DFT results

Crystal, System, Functional, Remark, Elastic constant C11 [GPa], Elastic constant C22 [GPa], Elastic constant C33 [GPa], Elastic constant C23 [GPa], Elastic constant C13 [GPa], Elastic constant C12 [GPa]
polar orthorhombic (Pca21) HfO2 with Nd on 6.25% of the cation sites and compensating vacancies on 1.56% of the O sites, "film orientation (001), biaxial strain 0%, alloy model: one Hf30Nd2O63 SQS, domain state: single, tensor axes: 1 = long axis, 3 = P direction from the fluorite reference", r²SCAN, not checked against measurements, 351, 383, 383, 126, 105, 136